Calculated properties

Task: estimate the r2SCAN result for RbCuS [Cmcm] (no spin).
Answer: density 3.33 g/cm^3 and cohesive energy 3.41 eV/atom

Task: estimate the r2SCAN result for Y2Cu2O5 [C2/c].
Answer: density 5.19 g/cm^3, energy above the convex hull of competing phases 78 meV/atom and cohesive energy 5.77 eV/atom

Task: estimate the r2SCAN result for rock-salt vanadium nitride.
Answer: density 6.05 g/cm^3, cohesive energy 5.95 eV/atom and electronic density of states at the Fermi level N(EF) 0.801 per eV per atom
In the lab, it shows a density of 6.04 g/cm³ (cubic) and a cohesive energy of 6.24 eV per atom (cubic, atomization enthalpy at 298 K, thermochemical cycle).

Q: What does PBE give for hexagonal Te (tellurium) [P6/mmm]?
A: The density is 6.81 g/cm^3, the energy above the convex hull of competing phases is 221 meV/atom, the cohesive energy is 2.20 eV/atom and the electronic density of states at the Fermi level N(EF) is 0.81 per eV per atom.
Experiment gives Te (P3121) a cohesive energy of 199 kJ/mol, or 2.06 eV per atom (standard atomisation enthalpy). Experiment gives Te (rhombic) a density of 6.24 g/cm³ (293 K).

Q: What does r2SCAN+rVV10 give for orthorhombic W3TeSe2S3 [Cmc2_1]?
A: The density is 8.39 g/cm^3, the energy above the convex hull of competing phases is 16 meV/atom and the cohesive energy is 5.37 eV/atom.

Task: estimate the PBE result for orthorhombic Cs2CrO4 (cesium chromate) [Cmcm] (spin-paired calculation).
Answer: density 3.78 g/cm^3 and cohesive energy 4.61 eV/atom
As measured, Cs2CrO4 (orthorhombic, Pnma) has a density of 4.237 g/cm³ (298 K).

Q: What does r2SCAN give for rhombohedral Ba3Dy4O9 [R32]?
A: The density is 7.35 g/cm^3 and the energy above the convex hull of competing phases is 21 meV/atom.

Task: estimate the PBE result for tetragonal LiCoAl2 [P4/mmm].
Answer: density 3.76 g/cm^3, cohesive energy 3.73 eV/atom and electronic density of states at the Fermi level N(EF) 0.28 per eV per atom

Task: estimate the r2SCAN result for Li5Cu9Al2Si4 [Pmm2].
Answer: density 5.36 g/cm^3, energy above the convex hull of competing phases 17 meV/atom, cohesive energy 3.66 eV/atom and electronic density of states at the Fermi level N(EF) 0.19 per eV per atom

Task: estimate the r2SCAN+rVV10 result for cubic K2Sn2O3.
Answer: density 4.26 g/cm^3, energy above the convex hull of competing phases -50 meV/atom and cohesive energy 4.11 eV/atom
In experiments on K2Sn2O3 (rhombohedral, R-3m), the density is 3.98 g/cm³.

Q: What does r2SCAN+rVV10 give for orthorhombic CsPr2Ag3Te5 [Cmcm]?
A: The density is 6.45 g/cm^3 and the energy above the convex hull of competing phases is -12 meV/atom.

Q: What does r2SCAN give for tetragonal LiY2Pt2Pb2 [P-4m2]?
A: The density is 10.62 g/cm^3, the energy above the convex hull of competing phases is -10 meV/atom, the cohesive energy is 4.75 eV/atom and the electronic density of states at the Fermi level N(EF) is 0.50 per eV per atom.